Computed values

r2SCANh gives LiCu8Al27As18Se18 (P-4m2) a theoretical band gap of 2.03 eV.

B3LYP gives ordered Mg0.875Cd0.125Zn2As2 (C2/m, monoclinic) a theoretical band gap of 0.68 eV.

DD-r2SCANH with spin-orbit coupling predicts that sulvanite-type Cu3VTe4 has a theoretical band gap of 1.12 eV.

HSE gives α-ZnC2O4·2H2O a theoretical band gap of 5.06 eV.